Computed values

At the r²SCAN level, AgAuSc2O4 in P-3m1 shows a density of 6.90 g/cm³, an energy above competing phases of 16 meV/atom and a cohesive energy of 5.68 eV/atom.
According to r²SCAN+rVV10, double perovskite Ca3TeO6 has a shear modulus of 70 GPa and a Young's modulus of 179 GPa.
At the r²SCAN+rVV10 level, Ag2S3 in Fdd2 shows a volume of 22.3 Å³/atom.
At the r²SCAN level, a dilute Ge impurity in Ta2Mo2C3 in C2/m shows a heat of solution of Ge of 3.14 eV, a heat of solution of Ge at saturation of 3.53 eV and a change of volume by one atom of Ge of 8.4 Å³.
At the r²SCAN+rVV10 level, Ga4GeSb2Se(112) in I-4 (remark: may be polar) shows a surface energy of 0.77 J/m2.
According to r²SCAN+U, Li3FeO3(001) in Pnma has an ionization potential of 4.26 eV.
At the r²SCAN level, ScC in Pnma shows a bulk modulus of 162 GPa.
According to r²SCAN, MnIr3Al4 in Pmmm has a root-mean-square Fermi velocity of 5.40 10⁵ m/s, a plasma frequency along a of 5.14 eV, a plasma frequency along b of 4.24 eV and a plasma frequency along c of 3.30 eV.
At the r²SCAN level, Sc3Si(100) in P42/n shows a surface energy of 1.36 J/m2.
According to HSE06, VSe in P63/mmc has a calculated band gap of 2.69 eV.
According to the study of adsorption in HSE06+D4 (starting from r²SCAN's structures), the (023) surface of Y3Mg2Pd3 in Cmcm has an adsorption energy of CH3 by HSE06+D4 of -0.02 eV.
At the PBEsol level, Tb2Ni2Zn in Immm shows a formation energy of -0.46 eV/atom.
At the r²SCAN level, Ti3Ge2 in P4/mbm shows a volume of 16.0 Å³/atom.
According to r²SCAN+rVV10, the (011) surface of C4S2F12 in P21/c has a surface energy of 0.11 J/m2.
At the r²SCAN+rVV10 level, AgGaSnTe4 in I-4 shows a magnetic moment of 0.00 μB/atom.
At the r²SCAN+rVV10 level, Sn5(BF4)F9 in P21/c shows a shear modulus of 11 GPa and a Young's modulus of 27 GPa.
At the evGW0 from r²SCAN level, AuAlS2 in I-42d shows a least direct gap by evGW0 of 2.23 eV.
According to r²SCAN, MgSnN2(110) in Pna21 (remark: may be polar) has a surface energy of 1.84 J/m2.
According to r²SCAN, Ga7WSi8O28(11-1) in P1 (remark: may be polar) has a surface energy of 1.04 J/m2.
At the HSE06 level, SnSbTe3 in P21/m shows a calculated band gap of 0.00 eV.
According to HSE06, as a correction to r²SCAN+rVV10, Ag2HgSiTe4(001) in I-42m (remark: about 0.5 eV more on a face of like energy) has an ionisation energy by HSE06 of 4.91 eV and an electron affinity by HSE06 of 4.10 eV.
At the a hydrogen-like model (on r²SCAN+rVV10's band mass) level, Ca on Er's site in TlErTe2 in R-3m (remark: a hydrogen-like estimate; 4f levels left out) shows a defect's deepest level, from the nearer band edge of 0.01 eV and a defect's acceptor level, above the valence-band top of 0.01 eV.
At the r²SCAN+rVV10 level, zinc blende GaSb shows a volume of 28.4 Å³/atom.
According to r²SCAN, AgInSnSe4 in I-4 has a bulk modulus of 28 GPa.